DFT results

compound; case; method; remark; ¹⁷O NMR quadrupolar coupling parameter C_Q [MHz]; quadrupolar asymmetry parameter ηQ
low-density a-InGaZnO4 model with ρ = 4.75 g·cm⁻³; "O atom (of a hydroxyl; neighbours Zn at 1.99 Å (which has 4 O), In at 2.12 Å (4 O), In at 2.54 Å (5 O); H at 0.968 Å; 0.97 Å from the defect) at an O vacancy holding two H (charge +2; as one H on metal and a hydroxyl; the missing O was bonded to 1 In and 3 Zn; nearest metals Zn at 1.9 Å, In at 1.9 Å, Zn at 2.0 Å, Zn at 3.1 Å and Zn at 3.2 Å)"; LAK on r2SCAN geometries; "such values missed their lab check; a learned potential made the glass"; -6.65; 0.55